DFT results

La-doped HfO2/SiO2 gate stack on Si(001), O atom (bonded to 2 Si at 1.64 to 1.71 Å and 1 La at 2.67 Å; at the SiO2/HfO2 interface nearest the channel's upper face) in a stack by r²SCAN ΔSCF on HSE06 geometries (remark: atoms' shifts narrowly missed their lab check; one small model of the interface) → core-level O 1s binding-energy shift (relative to the mean line inside the amorphous SiO2 on the channel's upper face) 0.05 eV
monoclinic (P21/c) Hf0.5Zr0.5O2 with Al on 3.12% of the cation sites, Y on 3.12% of the cation sites and compensating vacancies on 1.56% of the O sites, stress-free, one quasi-random Hf15Zr15AlYO63 cell by DFT-HSE06 (remark: not checked against measurements) → shortest edge of the pseudocubic cell 5.148 Å, middle edge of the pseudocubic cell 5.183 Å, longest edge of the pseudocubic cell 5.298 Å
Si dangling bond with two Si back bonds and one O back bond near the Si(001)/HfO2 interface after Cl addition, interface 1 (HfO2 on the upper Si(001) face), 0.5 Å into the Si by DFT-r2SCAN (remark: one site in one model; the site was built around H, so may be tight; a lower structure may be missing; the passivant also bonds to other atoms; not checked against measurements) → binding energy (positive if bound) relative to a free Cl atom (charge 0 before and after) 3.97 eV, binding energy (positive if bound) relative to a free Cl atom (Fermi level at the VBM of Si) 3.97 eV, binding energy (positive if bound) relative to a free Cl atom (Fermi level at mid-gap of Si) 3.97 eV, binding energy (positive if bound) relative to a free Cl atom (Fermi level at the CBM of Si) 3.97 eV
H at the coincidence interface of Ru(0001) with N-terminated wurtzite AlN(000-1), one solute atom per 0.76 nm², matched at 4:3 surface cells, rotated by 30°, AlN strained by 0.5% and 0.5% by RPBE (remark: not checked against measurements; an idealized interface, with no sites tried inside the AlN) → segregation energy from an interstitial site in bulk Ru (negative if bound) (most stable site) -0.02 eV
a-In–Ga–Zn–O with cation ratio In:Ga:Zn = 2:1:2, O atom (bonded to 2 In and 2 Zn; 3.14 Å from the defect) at interstitial H (charge -1; as a hydroxyl; nearest metals Zn at 2.5 Å, In at 2.7 Å, Ga at 2.7 Å, Ga at 2.9 Å and Ga at 3.0 Å) by LAK on r²SCAN geometries (remark: such values missed their lab check; a learned potential made the glass; it may ionize in a larger cell; metals trap two of the electrons, and in HSE06 such forms are almost never as stable as charge +1; includes a lasting rearrangement of the glass) → quadrupole coupling C_Q of ¹⁷O 2.31 MHz
Si, Se_Si–Ga_Si pair, charge +1, atom: Ga with 3 Si at 2.37 Å and 1 Se at 2.65 Å, part of the defect by r²SCAN ΔSCF (remark: such values missed their lab check, which had only other elements; one k-point can split like atoms by about 0.3 eV) → core-level Ga 2p binding-energy shift (relative to Ga on Si's site at charge -1) 1.33 eV, initial-state part of the Ga 2p shift (relative to Ga on Si's site at charge -1) 1.17 eV, final-state (screening) part of the Ga 2p shift (relative to Ga on Si's site at charge -1) 0.16 eV
the first intermediate in the aqueous cleavage of the Si-N bond of Si(OSiH3)(NH2)2-NHSiH3 (a cluster model of silicon oxynitride) by H3PO4, 3 further explicit waters, etchant at 1 mol/L, associative path; at this point: adduct by B3LYP-D4/C-PCM → Si-N distance (bond to the leaving group) 1.729 Å
a Si dangling bond (backed by three Si) near the interface of SiO2 on Si(001), 0.7 Å into the Si from interface 2, total charge 0, reaction: Si• + H2 → Si-H + H by HISS (remark: one path at one site in one model; the released atom ends up bonded, not free; an end point may not be fully relaxed; more than one step, with one saddle converged; the path dips below its end; the same calculation in HSE06 missed its lab check) → reverse barrier 1.01 eV
CHC/Cu(111) adsorption system by r²SCAN+rVV10//rev-vdW-DF2 (remark: the same calculation in rev-vdW-DF2 missed its lab check) → formation energy (against CH4(g) and H2(g)) 3.89 eV
CF3/Co(0001) adsorption system by RPBE//rev-vdW-DF2 (remark: the same calculation in rev-vdW-DF2 missed its lab check) → formation energy (against HF(g), CH4(g) and H2(g)) 3.35 eV
the gas-phase dissociation SnH2(PH3)⁺ → SnH(PH3) + H⁺ by ωB97M-V//ωB97X-D3(BJ) (remark: not checked against measurements) → dissociation energy at 0 K 8.67 eV
Br atom elimination upon electron attachment to isolated CF2BrCF2Br yielding CF2BrCF2⁻ as fragments held weakly together, parent molecule: 1,2-dibromotetrafluoroethane by B2GP-PLYP-D3(BJ)//ωB97X-D3(BJ) (remark: not checked against measurements) → thermochemical threshold energy at 0 K -0.02 eV